Calculated properties

crystal	space group	method	mixing energy relative to K2PtS2 and K2PdS2 in the Cmc21 structure [meV/atom]
K4PdPtS4	Cm	AM05	0.025